Compound  Space group  Case  Method  Remark  Common logarithm of the equilibrium Cl-to-host atom ratio in solid solution at 100 °C  Common logarithm of the equilibrium Cl-to-host atom ratio in solid solution at 400 °C  Common logarithm of the equilibrium Cl-to-host atom ratio in solid solution at 800 °C
cubic Cu (copper)  Fm-3m  interstitial Cl atom (Cl_{i}), under 1 bar each of HCl and H2, if no compound forms  PBEsol on rescaled r2SCAN geometries  not checked against measurements; the small cell strains the interstitial, raising its energy  -73.0  -42.7  -28.6
cubic Ir (iridium)  Fm-3m  interstitial Cl atom (Cl_{i}), under 1 bar each of HCl and H2, if no compound forms  RPBE on rescaled r2SCAN geometries  not checked against measurements; the small cell strains the interstitial, raising its energy  -129.5  -74.2  -48.6
cubic Ta (elemental tantalum)  Im-3m  Cl–vacancy complex, vacancies in equilibrium, under 1 bar each of HCl and H2, if no compound forms  r2SCAN  not checked against measurements  -37.3  -22.5  -15.5
Pd  Fm-3m  interstitial Cl, under 1 bar each of HCl and H2, if no compound forms  r2SCAN+rVV10 on rescaled r2SCAN geometries  not checked against measurements; run without spin, though r2SCAN would give the crystal moments  -59.4  -35.3  -24.0
cubic Rh (elemental rhodium)  Fm-3m  Cl–vacancy complex, vacancies in equilibrium, under 1 bar each of HCl and H2, if no compound forms  PBEsol on rescaled r2SCAN geometries  not checked against measurements  -54.6  -31.7  -21.0
TaC  Fm-3m  interstitial Cl, Cl takes a site of C and pushes that atom out, under 1 bar each of HCl and H2, if no compound forms  RPBE on rescaled r2SCAN geometries  not checked against measurements; the small cell strains the interstitial, raising its energy  -131.3  -74.8  -48.5
Mo  Im-3m  Cl trapped at a vacancy, vacancies in equilibrium, under 1 bar each of HCl and H2, if no compound forms  PBEsol on rescaled r2SCAN geometries  not checked against measurements  -52.3  -30.7  -20.6
TiAl3  I4/mmm  interstitial Cl, under 1 bar of Cl2, if no compound forms  RPBE on rescaled r2SCAN geometries  not checked against measurements  -56.5  -33.5  -22.8
cubic Ni (nickel)  Fm-3m  Cl–vacancy complex, ferromagnetic, vacancies in equilibrium, under 1 bar each of HCl and H2, if no compound forms  RPBE  not checked against measurements  -49.7  -29.0  -19.3
cubic RhAl (rhodium aluminide)  Pm-3m  interstitial Cl atom (Cl_{i}), under 1 bar of Cl2, if no compound forms  r2SCAN  not checked against measurements; the small cell strains the interstitial, raising its energy  -102.1  -58.5  -38.2
cubic RuAl (ruthenium monoaluminide)  Pm-3m  interstitial Cl atom (Cl_{i}), under 1 bar each of HCl and H2, if no compound forms  RPBE on rescaled r2SCAN geometries  not checked against measurements  -84.6  -49.3  -32.8
cubic W (wolfram)  Im-3m  interstitial Cl atom (Cl_{i}), under 1 bar each of HCl and H2, if no compound forms  r2SCAN  not checked against measurements  -131.7  -75.2  -48.9